1. Ta3Nb2Au (P4/mmm), neutral He interstitial, 24-atom cell, from the pure elements: SevenNet-0 (machine-learned potential) (remark: doubtful) ΔEf -0.14 eV
2. cubic MgNbCo2 (Fm-3m): r2SCAN meta-GGA average DOS within approximately ±0.2 eV of the Fermi level 0.403 states/eV per atom, Fermi velocity averaged over the Fermi surface 3.865 10⁵ m/s, degree of spin polarisation around EF 78.67 %, largest local magnetic moment (spin contribution) 0.899 Bohr magnetons
3. tetragonal Y4InSe3 (I4/mmm): r2SCAN meta-GGA mean atomic volume 25.6 Å³ per atom
4. tetragonal LaCuCoP2(100) (I-4m2), 5.9 Å film: rMS-RPBEl magnetic moment per atom 0.13 Bohr magnetons per atom
5. FeCo3Ni8 (P-31m): HSE12s average DOS within approximately ±0.4 eV of the Fermi level 0.321 states/eV per atom, degree of spin polarisation around EF -26.28 %, largest local magnetic moment (spin contribution) 3.447 Bohr magnetons
6. monoclinic Li2PbGeS2Se2 (P2): DFT (PBEsol) mean atomic volume 21.8 Å³ per atom
7. tetragonal Zr3Nb3C2N4 (P4mm): r2SCAN meta-GGA a-axis lattice constant 3.192 angstrom, unit cell dimension c 13.65 angstrom
8. orthorhombic Mg2Cd2HgTe5(100) (Imm2), 4.6 Å film: DFT (PBEsol) E_vac − E_VBM 5.53 eV